{"formula": "RuMg₂LiH₇", "sg": "P6₃/mmc, hexagonal", "xc": "r²SCAN+rVV10", "density [g/cm³]": 2.73, "energy above competing phases [meV/atom]": 5, "cohesive energy [eV/atom]": 2.99}
{"formula": "Y₄N₃", "sg": "R-3m, rhombohedral", "xc": "optB86b-vdW", "formation energy [eV per atom]": -1.66}
{"formula": "PdFeCa₂H₆", "sg": "P-3m1, trigonal", "xc": "Boltzmann transport at a constant relaxation time (r²SCAN's bands fitted to HSE06's, with spin-orbit coupling)", "peak power factor with electrons at 600 K for 10 fs [μW/(cm K²)]": 31.4, "peak power factor with electrons at 600 K for 10 fs along the best axis [μW/(cm K²)]": 35.3, "peak power factor with holes at 600 K for 10 fs [μW/(cm K²)]": 22.1, "peak power factor with holes at 600 K for 10 fs along the best axis [μW/(cm K²)]": 25.5, "conductivity mass with 10²¹ electrons per cm³ at 600 K [mₑ]": 0.79, "Seebeck coefficient with 10²¹ electrons per cm³ at 600 K from the bands alone [μV/K]": -86}
{"formula": "Sr₄O₃", "sg": "R-3m, rhombohedral", "case": "spin-orbit: if heavy", "xc": "phonons alone in r²SCAN, at 300 K", "phonon-limited resistivity at 300 K in r2SCAN, with any correction for spin-orbit coupling [μΩ cm]": 60.39, "mean free path of electrons at 300 K in r2SCAN, with any correction for spin-orbit coupling [nm]": 11.9}
{"formula": "GaZnON", "sg": "Pmc2₁, orthorhombic", "xc": "derived from AMSET without the carriers' screening of phonons (r²SCAN's bands fitted to HSE06's, with spin-orbit coupling), and from the phonons' Boltzmann equation (r²SCAN)", "peak figure of merit with electrons at 600 K for the lattice scaled from 300 K": 0.010}
{"formula": "Nb3Bi", "sg": "Pm-3n", "xc": "PBEsol", "net magnetic moment [μB per atom]": 0.00}
{"formula": "Nb₂Ti₂O₉", "sg": "Pmmn, orthorhombic", "xc": "r2SCAN", "net magnetic moment [μB per atom]": 0.00}
{"formula": "thiospinel Rh₂CoS₄", "case": "(311) surface", "xc": "r²SCAN+rVV10", "surface energy [J/m²]": 1.33}
{"formula": "Sr2CdP2", "sg": "Cmc21", "xc": "r2SCAN", "bulk modulus [GPa]": 48}
{"formula": "Rh₂Si₃Te₃", "sg": "R-3, rhombohedral", "xc": "HSEsol", "volume [Å³ per atom]": 20.7}
{"formula": "SrMnC₂O₆", "sg": "P-1, triclinic", "xc": "r²SCAN+U", "bulk modulus [GPa]": 79}
{"formula": "GaLiGe₂P₄", "sg": "I-42m, tetragonal", "xc": "r²SCAN+rVV10", "net magnetic moment [μB per atom]": 0.00}
{"formula": "ZrHfN", "sg": "Cmmm, orthorhombic", "xc": "r2SCAN", "volume [Å³ per atom]": 15.8}
{"formula": "SnCd₄HgCs₂Se₈", "sg": "C2/c, monoclinic", "case": "temperature: 300, mass of: Hg, mass: 112.4", "xc": "Boltzmann equation in r²SCAN+rVV10, with Hg's mass set to 112.4", "share of the lattice thermal conductivity that is tunnelling between modes at 300 K by the Boltzmann equation in r2SCAN, with one element's mass changed [%]": 61.24, "share of the heat-carrying phonons' scattering that is by four-phonon collisions at 300 K by the Boltzmann equation in r2SCAN, with one element's mass changed [%]": 30.9, "free path beyond which half of the heat is carried at 300 K by the Boltzmann equation in r2SCAN, with one element's mass changed [nm]": 2.6, "lattice thermal conductivity along a at 300 K by the Boltzmann equation in r2SCAN, with one element's mass changed [W/(m K)]": 0.29, "lattice thermal conductivity along b at 300 K by the Boltzmann equation in r2SCAN, with one element's mass changed [W/(m K)]": 0.30, "lattice thermal conductivity along c at 300 K by the Boltzmann equation in r2SCAN, with one element's mass changed [W/(m K)]": 0.23}
{"formula": "W5TeO18", "sg": "P-3", "xc": "r²SCAN+U", "net magnetic moment [μB per atom]": 0.00}
{"formula": "RuSi₂Se₂", "sg": "P2₁/c, monoclinic", "xc": "r²SCAN+rVV10", "shear modulus [GPa]": 84, "Young's modulus [GPa]": 205}
{"formula": "NaBiTe2", "sg": "Fd-3m", "case": "temperature: 600, bands: hse06, carriers: holes, doping: 19", "xc": "AMSET without the carriers' screening of phonons (r²SCAN's bands fitted to HSE06's, with spin-orbit coupling)", "Seebeck coefficient with 10¹⁹ holes per cm³ at 600 K by AMSET [μV/K]": 554, "peak power factor with holes at 600 K by AMSET [μW/(cm K²)]": 11.0, "peak power factor with holes at 600 K by AMSET along the best axis [μW/(cm K²)]": 11.0, "ratio of the best axis's peak power factor with holes at 600 K by AMSET to the worst axis's at that doping": 1.0, "peak figure of merit with holes at 600 K for an assumed lattice": 0.53}
{"formula": "GdAsO", "sg": "Amm2, orthorhombic", "xc": "r2SCAN", "density [g/cm³]": 7.20, "cohesive energy [eV/atom]": 5.72, "states at Fermi level [per eV per atom]": 0.146}
{"formula": "Bi₂Pb₃Te₆", "sg": "Fddd, orthorhombic", "xc": "r²SCAN+rVV10", "bulk modulus [GPa]": 37}
{"formula": "SrB4O7", "sg": "Pmn21", "xc": "r2SCAN", "bulk modulus [GPa]": 160}
{"formula": "In₄ZnHg₃Cs₄Te₁₂", "sg": "C2/c, monoclinic", "xc": "r2SCAN", "formation energy [eV per atom]": -0.73}
{"formula": "MgSiO₃", "sg": "Pbcn, orthorhombic", "case": "(110) surface", "xc": "r2SCAN", "ionization potential [eV]": 7.40}
{"formula": "HBO₂", "sg": "P1, triclinic", "xc": "r²SCANh", "theoretical band gap [eV]": 8.47}
{"formula": "johachidolite (AlCaB₃O₇)", "xc": "r2SCAN", "formation energy [eV per atom]": -2.96}